Computed values

- Hf2Si2O5N2 in the amorphous state, reaction Si-O + H2O → Si-OH + H-O of one molecule with one Si-O bond, in the reaction product, for a 1.59 Å bond chosen as representative, where the Si under attack was bound to 3 O and 1 N and the departing O to 2 Si at 171° to the bond: r²SCAN+rVV10 (remark: a learned potential made the glass; other bonds change too; the attacked bond doesn't fully break) distance between the attacked Si and the leaving O 1.85 Å, r(Si_attacked–O_molecule) 1.86 Å, O(molecule)–H(transferred) distance 3.39 Å, interatomic distance between the departing O and the migrating H 1.01 Å
- clean Si-Co-Si trilayer-terminated CoSi2(111), F atom (in CF; bonded to C) of reacted CF2 (split into CF (on Co and Si) and F (on Si)), adsorbed at an areal density of 0.91/nm²: PBEsol ΔSCF on r²SCAN+rVV10 geometries (remark: its lab check passed, but had no case like this; other products may be lower) F 1s BE (vs. EF, one-point calibration to experiment) 684.82 eV
- third intermediate in the aqueous cleavage of the Zr-O bond of Zr(OH)3-OZr(OH)3 (a cluster model of ZrO2) by H2PO4⁻, 3 further explicit waters, etchant at 1 mol/L, a path on which the metal first binds the new group; at this point: with the bond whole and a new group other than water on the metal: B3LYP-D4/C-PCM zirconium–oxygen separation along the bond to the leaving group 2.211 Å
- amorphous indium gallium zinc oxide with an atomic ratio of In:Ga:Zn = 4:1:1, O atom (neighbours Ga at 1.85 Å (which has 3 O), Zn at 2.04 Å (4 O), Ga at 2.09 Å (5 O), In at 2.21 Å (5 O); 2.8 Å from the defect) at an O vacancy (charge +1; the missing O was bonded to 1 In, 1 Ga and 2 Zn; nearest metals Ga at 1.7 Å, Zn at 2.3 Å, In at 2.4 Å, Zn at 2.5 Å and Zn at 3.3 Å): DFT (r2SCAN) (remark: not checked against measurements; a learned potential made the glass; it may ionize in a larger cell; this form is never the stable one in HSE06) isotropic hyperfine interaction constant of the ¹⁷O nucleus -44.7 MHz, principal ¹⁷O hyperfine coupling constant of smallest magnitude -35.6 MHz, ¹⁷O hyperfine principal value (intermediate in magnitude) -35.7 MHz, principal ¹⁷O HFCC (largest in magnitude) -62.7 MHz
- CoSi [#198], off-center Cl on Co's site: DFT (r2SCAN) (remark: not checked against measurements) relative formation energy of Cl (most stable site = 0) under extreme Co-rich conditions, at which a native defect forms at no energy cost 3.49 eV, relative formation energy of Cl (most stable site = 0) under extreme Si-rich conditions, at which a native defect forms at no energy cost 0.14 eV, relative formation energy of Cl (most stable site = 0) at chemical potentials midway between the two limits 1.81 eV
- aqueous cleavage of the Si-O bond of Si(CH=CH2)(OH)2-OSiH3 (a cluster model of a low-k film or a silane's monolayer) by F⁻, with 3 extra explicit water molecules and 1 M etchant, via an associative route: PBE0-D3(BJ)/SMD//B3LYP-D4 (remark: this method missed its lab check; the change with temperature is unreliable) decadic logarithm of the Eyring–Polanyi rate per bond in s⁻¹ at 80 °C with etchant at 1 mol dm⁻³ 2.0
- boron at the coincidence-lattice interface of iridium (111) with the aluminum-terminated (0001) face of α-phase Al2O3, solute at the most open of the Ir sites, 0.77 nm² of interface per solute, matching 3:1 surface unit cells, rotated 30°, Al2O3 at -1.1% and -1.1% strain: DFT (r2SCAN) (remark: not checked against measurements; an idealized interface, with no sites tried inside the Al2O3; the cell's two interfaces act on each other across the thin layer; the solute relaxes over 1 Å off that site) segregation energy relative to an interstitial site in bulk Ir (negative = favorable segregation) -0.05 eV
- C54 TiSi2(001) with one adsorbed N atom per cell, 157 Å² surface cell, with a the shortest axis and c the longest: LAK + Boltzmann transport (remark: the same calculation in r2SCAN missed its lab check on pure metals; the bare face reconstructs in this cell) complement of the specularity parameter, 1 - p (0 for specular scattering) 0.412, surface-scattering contribution to the resistivity–thickness product per surface, thick-film limit, averaged over current directions 6.75 μΩ cm nm, resistivity size-effect coefficient per surface, Δρ × t, thick-film limit, transport along [100] 6.49 μΩ cm nm, resistivity size-effect coefficient per surface, Δρ × t, thick-film limit, transport along [010] 7.02 μΩ cm nm, diffuse electron scattering cross section per defect 22.7 Å², resistivity-thickness product increment from surface defects, per unit areal density (1 nm⁻²), referenced to the clean surface 3.71 μΩ cm nm